Calculated properties

## Ga2O3 with an amorphous structure, Ga atom (neighbours O at 1.85, 1.88, 1.92, 1.92 and 2.09 Å; nearest metal Ga at 2.88 Å; 4.54 Å from the defect) at an O vacancy (charge +1; the missing O was bonded to 2 Ga; nearest metals Ga at 1.7 Å, Ga at 1.9 Å, Ga at 3.0 Å, Ga at 3.5 Å and Ga at 3.6 Å)
LAK on r2SCAN geometries results
remark: not checked against measurements; a learned potential made the glass; the isotropic part lacks core polarization; this form is never the stable one in HSE06
A_iso(⁶⁹Ga): 18.8 MHz
principal hyperfine parameter Aii(⁶⁹Ga), smallest by absolute value: 17.5 MHz
⁶⁹Ga HFC tensor principal value of intermediate magnitude: 17.7 MHz
largest-magnitude ⁶⁹Ga A-tensor principal component: 21.3 MHz

## amorphous InGaZnO4 with a low mass density of 5.24 g cm⁻³, Ga atom (neighbours O at 1.83, 1.84 and 1.86 Å; nearest metal Ga at 3.06 Å; 1.82 Å from the defect) with the most spin in its sphere at an O vacancy (charge +1; the missing O was bonded to 2 In and 1 Ga; nearest metals Ga at 1.8 Å, In at 2.3 Å, In at 2.4 Å, Ga at 3.2 Å and In at 3.4 Å)
HSE06 on r2SCAN geometries results
remark: not checked against measurements; a learned potential made the glass; this method's Ga and In couplings were 30 to 70% too small in two measured radicals; the isotropic part lacks core polarization; this form is never the stable one in HSE06
A_iso(⁶⁹Ga): 2153 MHz
principal hyperfine parameter Aii(⁶⁹Ga), smallest by absolute value: 2082 MHz
⁶⁹Ga HFC tensor principal value of intermediate magnitude: 2086 MHz
largest-magnitude ⁶⁹Ga A-tensor principal component: 2290 MHz